Calculated properties

Within hybrid DFT (HSE06), neutral V(S) in W3MoS2Te6 (space group No. 25) (relative to the pure elements, supercell of 24 atoms) (remark: doubtful: it includes the strain energy of another functional's geometry) is found to have a formation energy of 3.67 eV.

The (11-20) surface plane of Na2TaVSe4 (space group No. 187) (film 3.5 angstroms in thickness) was studied in PBEsol+SOC, where its magnetization M equals 0.25 μB/atom.

The (001) surface plane of Ca6Pt5Au (space group No. 71) (film 22.0 angstroms in thickness) was studied in HISS, where its calculated VBM–CBM gap equals 0.00 eV.

Within HSE12, Hf6MnZn5 (space group No. 71) is found to have an electronic DOS in a window of about ±0.4 eV centered on the Fermi energy of 0.293 states/eV per atom.

The (110) surface plane of vacancy-ordered double perovskite Rb2PdBr6 (space group No. 225) (film 3.6 angstroms in thickness) was studied in HISS, where its calculated VBM–CBM gap equals 2.65 eV.

Sc7Te (space group No. 63) was studied in DFT (PBEsol) (remark: doubtful: it relaxed to a cell whose proportions differ from the given one's by over 8%), where its electronic DOS in a window of about ±0.4 eV centered on the Fermi energy equals 1.310 states/eV per atom.

Neutral V(Mn) in MnCo2Ga4 (space group No. 123) (28-atom simulation cell) was studied in DFT (r2SCAN) (remark: doubtful), where its electronic DOS in a window of about ±0.4 eV centered on the Fermi energy equals 0.488 states/eV per atom and its maximum spin magnetic moment on a single atom equals 3.327 Bohr magnetons.

HgZn7S4Te4 (space group No. 156) was studied in MS-B86bl, where its calculated highest occupied to lowest unoccupied eigenvalue gap equals 0.000 eV.

Within DFT (PBEsol), neutral V(N) (site 1 of 3) in Ti6N5 (space group No. 12) (N-rich environment, 33 atoms per supercell) is found to have a formation energy of 3.68 eV.

Within DFT (r2SCAN), Ni(Co) in CoAg2Al2 (space group No. 160) (1 in every 7 substituted) is found to have an electronic DOS in a window of about ±0.4 eV centered on the Fermi energy of 0.392 states/eV per atom, a DOS spin polarization near E_F of -18.24 %, a net spin magnetic moment per cell of 10.17 Bohr magnetons and a maximum spin magnetic moment on a single atom of 1.735 Bohr magnetons.

Neutral V(S) (site 1 of 2) in Hf4S2Se5Te (space group No. 156) (48-atom simulation cell) was studied in HSE06+D3(BJ), where its electronic DOS in a window of about ±0.4 eV centered on the Fermi energy equals 0.162 states/eV per atom.

Within DFT (PBEsol), the (0001) surface plane of Cu3In (space group No. 194) (film 6.4 angstroms in thickness) is found to have a γ_surf of 1.21 J/m².

The (11-20) surface plane of SrZnOTe (space group No. 186) (film 6.2 angstroms in thickness) was studied in hybrid DFT (HSE06), where its γ_surf equals 0.46 J/m².

Within hybrid DFT (HSE06), the (110) surface plane of LaYAgCu (space group No. 216) (film 12.7 angstroms in thickness) is found to have a calculated VBM–CBM gap of 0.00 eV.

Within DFT (r2SCAN), Cu(Fe) in FeIr4 (space group No. 12) (1 in every 6 substituted) is found to have a unit-cell edge length a of 8.496 Å, a unit-cell parameter b of 3.829 Å, a unit-cell parameter c of 6.012 Å, an average distance from the impurity site to the 12 nearest atoms of 2.704 Å and a lattice volume change on a per-atom basis of -0.103 %.

TaSe4 (space group No. 124) was studied in HLE17, where its electronic DOS in a window of about ±0.4 eV centered on the Fermi energy equals 0.262 states/eV per atom.